## Ga2SiSe(110) slab in I-42d, No. 122, film thickness 6.0 Å
DFT-PBEsol results
ionization potential: 4.99 eV

## ordered Cd0.75Hg0.25Se(110) slab in Pmc2_1, No. 26, film thickness 11.3 Å
HSE12s results
ionization potential: 6.30 eV

## Tl2HfSe3(010) slab in P2_1/m, No. 11, film thickness 4.0 Å
HISS results
ionization potential: 6.20 eV

## RbK2I3(10-10) slab in P-3m1, No. 164, film thickness 13.1 Å
WC results
ionization potential: 4.51 eV

## MgHg3SeTe3 in R3m, (11-20) surface, 9.1 Å film
DFT-HSE06 results
ionization potential: 5.67 eV

## ordered Hg0.6Zn0.4Se0.2Te0.8(010) slab in Imm2, No. 44, film thickness 8.9 Å
DFT-HSE06 results
ionization potential: 5.40 eV

## wolframite-type InVO4 in P2/c, (001) surface, 4.9 Å film
DFT-PBEsol results
ionization potential: 8.08 eV

## Ga5NP4 in Imm2, (100) surface, 3.7 Å film
DFT-PBEsol results
ionization potential: 5.80 eV

## In3P2As in Pmn21, (100) surface, 4.2 Å film
DFT-HSE06 results
ionization potential: 5.72 eV

## UCrO4 in P21/c, (001) surface, 10.7 Å film
PBEsol+U results
ionization potential: 3.93 eV

## CsHgBrI2 in P21/m, (110) surface, 10.2 Å film
DFT-PBEsol results
ionization potential: 6.29 eV

## IrSF in P3m1, No. 156, 2D slab, thickness 1 layer
r2SCAN+D3(BJ) results
remark: doubtful
ionization potential: 5.97 eV

## CaGa2SiN4(100) slab in I-42m, No. 121, film thickness 12.3 Å
DFT-r2SCAN results
ionization potential: 5.51 eV

## Sc2Te3(010) slab in C2/m, No. 12, film thickness 18.2 Å
r2SCAN+SOC results
ionization potential: 4.79 eV

## PbS2(110) slab in Pa-3, No. 205, film thickness 9.7 Å
DFT-PBEsol results
ionization potential: 4.52 eV

## ordered HfSe1.2Te0.8 in Cm, No. 8, 2D slab, 2 ML
HSE06+D3(BJ) results
remark: doubtful: this k-mesh is coarse for a metal
ionization potential: 5.16 eV

## Pt3TiTeSe7 in Cm, sheet, 2 layers
TASK results
remark: doubtful
ionization potential: 5.52 eV

## K2MgSnTe4(100) slab in I-42m, No. 121, film thickness 17.1 Å
DFT-r2SCAN results
ionization potential: 5.75 eV

## ordered InP0.25As0.75(100) slab in Pmn2_1, No. 31, film thickness 10.7 Å
DFT-r2SCAN results
ionization potential: 5.15 eV

## BeZn2Se2Te(11-20) slab in P3m1, No. 156, film thickness 8.0 Å
HSE12s results
ionization potential: 6.26 eV

## MgCdSe2 in Cm, (010) surface, 8.5 Å film
DFT-HSE06 results
ionization potential: 6.61 eV

## pyrite-type PbO2(001) slab, film thickness 5.4 Å
DFT (LDA) results
ionization potential: 7.69 eV

## alpha-quartz SiO2 in P3221, (0001) surface, 7.3 Å film
PBEsol+D3(BJ) results
ionization potential: 8.43 eV
observed: SiO2 (amorphous): ionisation energy = 9.4 eV

## Rb2NaMnH6(11-20) slab in P-3m1, No. 164, film thickness 11.9 Å
HISS results
ionization potential: 4.08 eV